First-principles data

r2SCAN+rVV10 run on Pca2_1 ZrO₂ (001) slab in vacuum (5 cation layers), uncapped clean surfaces, c-axis polar, sides named for the polarization inherited from the bulk on cutting (remark: not checked against measurements; the film left that phase as it relaxed, and what it became depends on the search) finished: spacing between cation layers 1 and 2 (counted from the polarization's positive face) = 2.666 Å, spacing between cation layers 2 and 3 (counted from the polarization's positive face) = 2.662 Å, spacing between cation layers 3 and 4 (counted from the polarization's positive face) = 2.661 Å, spacing between cation layers 4 and 5 (counted from the polarization's positive face) = 2.564 Å
r2SCAN+rVV10 run on vacuum-separated Hf₀.₅Zr₀.₅O₂ (001) slab containing 6 cation layers and constructed from the monoclinic structure (space group P21/c), alternating Hf/Zr planes, 2 extra O in peroxide form per face per 27 Å² cell (remark: not checked against measurements) finished: spacing between cation layers 1 and 2 (counted from the face with the higher vacuum level) = 2.634 Å, spacing between cation layers 2 and 3 (counted from the face with the higher vacuum level) = 2.633 Å, spacing between cation layers 3 and 4 (counted from the face with the higher vacuum level) = 2.630 Å, spacing between cation layers 4 and 5 (counted from the face with the higher vacuum level) = 2.634 Å, spacing between cation layers 5 and 6 (counted from the face with the higher vacuum level) = 2.625 Å
r2SCAN+rVV10 run on vacuum-separated HfO₂ (010) slab containing 6 cation layers and constructed from the monoclinic structure (space group P21/c), NH-for-O exchange at a coverage of 2 per 26 Å² on each surface (remark: not checked against measurements) finished: spacing between cation layers 1 and 2 (counted from the surface, mean of both faces) = 2.259 Å, spacing between cation layers 2 and 3 (counted from the surface, mean of both faces) = 2.634 Å, spacing between cation layers 3 and 4 (counted from the surface, mean of both faces) = 2.576 Å
r2SCAN+rVV10 run on a free-standing (100) film of 2 cation layers cut from rutile (P42/mnm) GeO2, bare (remark: not checked against measurements; the film left that phase as it relaxed, and what it became depends on the search) finished: spacing between cation layers 1 and 2 (counted from the surface, mean of both faces) = 2.099 Å
r2SCAN+rVV10 run on unsupported ultrathin film of rutile-phase TiO₂ (P42/mnm) consisting of 4 cation planes parallel to (110), εxx = εyy = -2%, clean slab (remark: not checked against measurements) finished: spacing between cation layers 1 and 2 (counted from the surface, mean of both faces) = 3.275 Å, spacing between cation layers 2 and 3 (counted from the surface, mean of both faces) = 3.421 Å
r2SCAN+rVV10 run on unsupported (100) thin film of β-phase (C2/m) Ga₂O₃ with a thickness of 6 cation layers, indexed on a 12.2 × 3.0 × 5.8 Å cell, 2×1 cell, with 2 × (O replaced by 2 F) on each face per 35 Å² cell (remark: not checked against measurements) finished: spacing between cation layers 1 and 2 (counted from the surface, mean of both faces) = 2.988 Å, spacing between cation layers 2 and 3 (counted from the surface, mean of both faces) = 2.970 Å, spacing between cation layers 3 and 4 (counted from the surface, mean of both faces) = 2.970 Å
r2SCAN+rVV10 run on free-standing (10-11) film of 2 cation layers cut from hexagonal (P-3m1) La2O3, indices defined for lattice constants 3.9, 3.9, 6.1 Å, nothing adsorbed (remark: not checked against measurements; the film left that phase as it relaxed, and what it became depends on the search) finished: spacing between cation layers 1 and 2 (counted from the surface, mean of both faces) = 0.594 Å